Calculated properties

At the r²SCAN level, Ba2 O6 Sr1 U1 [#14] shows an energy of formation of -3.3 eV/atom. As measured, Ba2 O6 Sr1 U1 (perovskite type) has a formation enthalpy of -3257.3 kJ/mol (298.15 K, solution calorimetry). According to the study of adsorption in HSE06 (starting from r2SCAN+rVV10's structures), the (110) surface of Tl2Te5 [C2/m] has an adsorption energy of CO by HSE06 of -0.06 eV. According to RPBE, the (001) surface of Zr5TcZn4 [P4/mmm] (remark: on the Zr side of (001), next to Tc and Zr) has an energy of CO2's fragments side by side in RPBE of -3.85 eV. At the r²SCAN level, the (110) surface of L12 ScPd3 [Pm-3m] shows a surface energy of 1.8 J/m2.